First-principles data

compound	system	functional	remark	result
ruthenium interstitial in amorphous Si3N4	mean of per-cell minimum-energy sites	HSE06 on r2SCAN geometries	not checked against measurements; a learned potential made the glass; the guest binds to a flaw of the glass in some cells; charge or spin leaves the guest in some cells; an electronic state is unsure; inside a band	(4+/3+) transition level above the valence band -0.53 eV
O-site N dopant in a-InGaZnO4	3-site average, replaced O surrounded by 2 Ga and 1 Zn	DFT-HSE06	a learned potential made the glass; not checked against measurements, and a related check on crystals missed	(+/−) transition level above the valence band 1.64 eV